Q: What does DFT (r2SCAN) give for the (010) surface of VGaO3 in Cmcm (12.1 Å film) (remark: not the ground state)?
A: The conduction band minimum below the vacuum level is 3.45 eV.

Q: What does PET-OMat-S (machine-learned potential) give for a neutral S monovacancy (VS) (4-fold site) in Hf4AuS8 in I-4m2, #119 (26-site supercell, all Δμ = 0 relative to the elemental phases)?
A: The ΔE_f is 1.44 eV.

Q: What does r2SCAN-L give for PdAg3 in P6_3/mmc, #194?
A: The calculated bandgap is 0.00 eV.

Q: What does DFT (r2SCAN) give for a Re atom occupying an Y lattice site (ReY) in Y2BiO2 in I4/mmm, #139 (1-in-10 replacement)?
A: The a-axis length is 3.852 Å, the cell parameter along the c axis is 13.02 Å, the mean dopant–neighbour distance over the 4 closest atoms is 2.093 Å and the per-atom volume change ΔV/V_0 is -4.280 %.